When KNa3Th2P4 (space group P-3m1) is calculated with r²SCAN+rVV10, the density is 4.56 g/cm³, the energy relative to competing phases is 117 meV/atom and the cohesive energy is 4.02 eV atom⁻¹.
When α-ZrNI (space group Pmmn) is calculated with r²SCAN+D4, the density is 5.22 g/cm³ and the energy relative to competing phases is -131 meV/atom. Experimentally, it has a density of 5.31 g/cm³ (FeOCl type, X-ray density, X-ray powder diffraction).
When rhombohedral CaY<sub>2</sub>CF<sub>4</sub> (space group R3m, No. 160) is calculated with r²SCAN, the density is 4.10 g/cm³, the energy relative to competing phases is 250 meV/atom and the cohesive energy is 5.71 eV atom⁻¹.
We ran r²SCAN on cubic BaLaAl<sub>4</sub> (space group F-43m, No. 216) and found that its density is 4.48 g/cm³, its energy relative to competing phases is 56 meV/atom, its cohesive energy is 3.75 eV atom⁻¹ and its DOS at E<sub>F</sub> is 0.45 per eV per atom.
When LiMgInF6 (space group P312) is calculated with r²SCAN, the density is 4.05 g/cm³, the energy relative to competing phases is 73 meV/atom and the cohesive energy is 4.38 eV atom⁻¹.
When tetragonal CsCaBi (space group P4/nmm, No. 129) is calculated with r²SCAN+rVV10, the density is 4.76 g/cm³, the energy relative to competing phases is -99 meV/atom and the cohesive energy is 2.77 eV atom⁻¹.
We ran r²SCAN on tetragonal Ra<sub>2</sub>BaTiO<sub>5</sub> (space group I4/mcm, No. 140) and found that its density is 7.07 g/cm³, its energy relative to competing phases is 25 meV/atom and its cohesive energy is 5.72 eV atom⁻¹.
When marcasite FeTe<sub>2</sub> is calculated with r²SCAN+rVV10, the density is 8.23 g/cm³, the energy relative to competing phases is -35 meV/atom and the cohesive energy is 3.41 eV atom⁻¹. Experiment gives it a density of 8.092 g/cm³ (frohbergite, 298 K, X-ray cell volume) and a cohesive energy of 3.02 eV per atom (atomization enthalpy at 298 K, from formation enthalpy).
When monoclinic K<sub>2</sub>Ag<sub>3</sub>Ca<sub>3</sub>Br<sub>11</sub> (space group Cm, No. 8) is calculated with r²SCAN+rVV10, the density is 4.21 g/cm³, the energy relative to competing phases is 20 meV/atom and the cohesive energy is 3.44 eV atom⁻¹.
When hexagonal BaIr<sub>2</sub> (space group P6/mmm, No. 191) is calculated with PBE, the density is 11.02 g/cm³, the energy relative to competing phases is -49 meV/atom, the cohesive energy is 5.60 eV atom⁻¹ and the DOS at E<sub>F</sub> is 1.21 per eV per atom.
We ran r²SCAN on rhombohedral Hf<sub>6</sub>Hg<sub>4</sub>C<sub>5</sub> (space group R-3m, No. 166) and found that its density is 13.46 g/cm³, its energy relative to competing phases is 15 meV/atom, its cohesive energy is 5.97 eV atom⁻¹ and its DOS at E<sub>F</sub> is 0.27 per eV per atom.
We ran rev-vdW-DF2 on monoclinic SnGeS<sub>2</sub> (space group P2<sub>1</sub>/m, No. 11) and found that its density is 4.64 g/cm³ and its energy relative to competing phases is 15 meV/atom.